Calculated properties

Task: estimate the r2SCAN + T-matrix and Boltzmann transport result for aluminum substituting for carbon in 3C-silicon carbide (F-43m) (charge state +3, 2 unpaired electrons, off-site Al resembling a vacancy-interstitial pair, free-carrier scattering neglected, defect concentration 1 × 10²⁰ cm⁻³) (remark: this method missed its lab check on dopants that give free carriers; leaves out scattering by the defect's spin or reorientation).
Answer: mean phonon-defect scattering rate from the mass change alone (2 THz) 0.019 ns⁻¹, mean phonon-defect scattering rate from the mass change alone (3 THz) 0.10 ns⁻¹, mean phonon-defect scattering rate from the mass change alone (4 THz) 0.38 ns⁻¹, mean phonon-defect scattering rate from the mass change alone (6 THz) 2.7 ns⁻¹, mean phonon-defect scattering rate from the mass change alone (8 THz) 15 ns⁻¹ and mean phonon-defect scattering rate from the mass change alone (12 THz) 11 ns⁻¹